First-principles data

V_O near the interfaces of a ZrO$_{2}$/SiO$_{2}$ bilayer on Si(001), second SiO$_{2}$/ZrO$_{2}$ interface (3), 2.3 Å into the amorphous SiO$_{2}$, at a site bonded to 2 Si | HSE06 hybrid DFT (remark: one site in one model; this method missed its lab check) | isotropic Si-29 hyperfine coupling constant of the atom with the largest spin density, charge state +1: -1104.7 MHz
H_i in the interfacial region of Si$_{2}$N$_{2}$O on Si(001), bonded to 1 Si (charge +1) or 1 Si (charge -1), 1.0 Å into Si from interface 1 | HSE06 hybrid DFT (remark: one site in one model; this method missed its lab check) | isotropic Si-29 hyperfine coupling constant of the atom with the largest spin density, charge state 0: -216.8 MHz